formula	symmetry	case	theory	remark	lowest optical phonon at the zone centre (negative if imaginary) [cm⁻¹]
CaAgSCl	R3m, rhombohedral	-	optPBE-vdW	-	84.87
PbCrF$_6$	R-3m, rhombohedral	-	DFT (r2SCAN)	doubtful: the run may have ended in a false, metastable or unconverged electronic or spin state	-697.6
ordered Sn$_{0.125}$Ge$_{0.75}$Si$_{0.125}$	I-4, tetragonal	+1% (001) biaxial strain	GFN1-xTB (tight binding)	-	58.45
InGa5P4As2	P3m1	-	GFN1-xTB (tight binding)	-	29.82